Simulation summary

AlPd₃Pt₄ (space group C2/m), Tl replacing Al (Tl_Al), site fraction 1/4 / rMS-RPBEl (remark: doubtful: it includes the strain energy of another functional's geometry) / ΔE_sub 3.2 eV